{"formula": "loss of one F atom from adsorbed PF3 to the Al/Ni-terminated NiAl(110) surface, leaving PF2* and F*", "xc": "r²SCAN+rVV10//rev-vdW-DF2", "remark": "not checked against measurements", "reaction energy (each species adsorbed separately) [eV]": -0.08}
{"formula": "polar o-Hf0.5Zr0.5O2 with 3.12% of the cations replaced by Be and 1.56% of the O sites left vacant as compensation", "case": "(111) film, in-plane biaxial strain +2%, a single quasi-random Zr16Hf15BeO63 configuration", "xc": "PBEsol", "remark": "not checked against measurements", "lattice constant a [Å]": 5.273, "lattice constant b [Å]": 5.081, "lattice constant c [Å]": 5.099}
{"formula": "non-polar orthorhombic (Pbcn) HfO2 with Zr on 25% of the cation sites, with the dopants filling adjacent cation planes in turn, normal to the polar phase's b axis", "case": "stress-free, Hf24Zr8O64 cell", "xc": "r²SCAN+rVV10", "volume per cation site [Å³]": 36.58}
{"formula": "am-SiO2 with a surface OH concentration of 4.1 per nm²", "case": "O atom (in a molecule with no bond to the surface; bonded to C; one of 2 alike) of intact adsorbed RuCpEt(CO)2, areal coverage of 0.69 per square nanometer", "xc": "HSE06 ΔSCF on r²SCAN+rVV10 geometries", "remark": "its lab check passed, but had no case like this; one small patch, and a learned potential made the glass; the surface is metastable, as it has a lower form", "core-level O 1s binding energy (from the vacuum level of the adsorbate-free surface, calibrated to one measured line) [eV]": 538.29, "core-level O 1s binding-energy shift (relative to the substrate's own line) [eV]": 0.12}
{"formula": "Si27C18O45H54 model of porous organosilicate glass (SiCOH) with two methyls for every three silicon atoms", "case": "reaction Si-O + H2O → Si-OH + H-O of one molecule with one Si-O bond, at a typical Si–O–Si linkage of 141°, breaking bond 1.62 Å, target Si bonded to 3 O and 1 C, leaving O to 2 Si", "xc": "PBE0-D3(BJ) on r²SCAN+rVV10 geometries", "remark": "not checked against measurements; the glass is a bond-switching model", "energy of the molecule beside the bond before it reacts (relative to the free gas and the empty glass) [eV]": -0.34}
{"formula": "dissociation of rearranged TeO2Br⁺ into TeO2 and Br⁺ in the gas phase", "xc": "ωB97M-V//ωB97X-D3(BJ)", "remark": "not checked against measurements", "dissociation energy at 0 K [eV]": 3.05}
{"formula": "single gas-phase pair of neutral Ca and Os atoms", "case": "head-on impact, CM-frame energies, lowest electronic state obtained", "xc": "scalar-relativistic MP2", "remark": "not checked against measurements; lacks spin-orbit coupling, which matters here", "distance of closest approach (at 100 eV) [Å]": 1.064}
{"formula": "H3PO4-induced splitting of SiF3-OSi(OH)F2 (SiO2 model cluster) at its Si–O bond under aqueous conditions", "case": "3 added explicit waters, c(etchant) = 1 mol/L, along the associative path", "xc": "r²SCAN-D4/SMD//B3LYP-D4", "remark": "this method missed its lab check; the change with temperature is unreliable", "log10 of the Eyring rate per bond in s⁻¹ (80 °C, 1 mol/L of etchant)": 5.3, "log10 of the Eyring rate per bond in s⁻¹ (160 °C, 1 mol/L of etchant)": 5.3}
{"formula": "Cu(100) + 3.9 Cl/nm² (adsorbed on the bare surface)", "case": "A = 1.01 nm² per surface cell", "xc": "r²SCAN+rVV10", "remark": "this method missed its lab check on level shifts", "work function [eV]": 4.94, "change in work function from the unmodified surface [eV]": 0.34}
{"formula": "BH3/Si(100)-(2×1)-H (one H bonded to each dimer atom)", "case": "molecular adsorbate, areal density 0.85 nm⁻²", "xc": "r²SCAN+rVV10", "remark": "not checked against measurements", "adsorption energy (against half a free B2H6 molecule) [eV]": 0.22}
{"formula": "gas-phase ion-pair formation e⁻ + Cu(NEtMe) → Cu⁻ + NEtMe⁺ (rearranged) + e⁻", "xc": "r²SCAN-D4//ωB97X-D3(BJ)", "remark": "not checked against measurements", "thermochemical threshold energy at 0 K [eV]": 6.06}
{"formula": "Ta(CH3O)2 adsorbed on the Si-terminated TaSi2(10-12) surface", "xc": "optB88-vdW//rev-vdW-DF2", "remark": "the same calculation in rev-vdW-DF2 missed its lab check", "formation energy (against Ta(s), CH4(g), H2O(g) and H2(g)) [eV]": -0.56}
{"formula": "gaseous WCl5(PMe3)⁻", "case": "triplet, anion of: pentachloro(trimethylphosphine)tungsten", "xc": "ωB97X-D3(BJ)", "largest Cl-W-P angle [degrees]": 176}
{"formula": "α-AlF3(01-12) plus one AlF3 unit", "case": "ligand transfer F* + NbCl5 → Cl* + NbFCl4, which hands Cl to the added Al atom (originally bonded to 5 F), A = 1.92 nm² per surface cell", "xc": "HSE06-D3(BJ)//r²SCAN+rVV10", "remark": "not checked against measurements", "adsorption energy before reaction (negative if bound) [eV]": -1.74, "reaction energy (from the separated reactants to the separated products) [eV]": 0.08, "reaction energy (from the separated reactants to the adsorbed products, before desorption) [eV]": -1.48, "desorption energy of the gaseous product [eV]": 1.56}
{"formula": "amorphous 4:2:3 indium-gallium-zinc oxide", "case": "O atom (bonded to 2 In and 1 Ga; 3.95 Å from the defect) at interstitial H (charge -1; as a hydroxyl; nearest metals Zn at 2.3 Å, Ga at 2.5 Å, Zn at 2.6 Å, In at 2.8 Å and Zn at 2.9 Å)", "xc": "r2SCAN", "remark": "not checked against measurements; a learned potential made the glass; it may ionize in a larger cell; metals trap two of the electrons, and in HSE06 such forms are almost never as stable as charge +1; includes a lasting rearrangement of the glass; without the cell's charged background, about 0.2 eV higher per unit of positive charge; with the core hole its sign may differ", "initial-state O 1s binding-energy shift (relative to its element's mean in the defect-free film) [eV]": -0.55, "initial-state O 1s binding-energy shift (relative to the same atom without the defect) [eV]": -0.28}
{"formula": "SiC", "sg": "P63mc", "case": "interstitial Ni at the Si core of the basal 90° Shockley partial, 4H polytype, Burgers vector 1/3⟨1-100⟩, line along ⟨11-20⟩, glide plane (0001), core structure: glide set, with the double-period reconstruction, one defect per 12.3 Å of line", "xc": "dielectric-dependent r²SCAN hybrid on r²SCAN geometries", "remark": "the same calculation in r2SCAN missed its lab check in Si", "binding energy to the dislocation (positive if they attract, charge 0) [eV]": 1.47}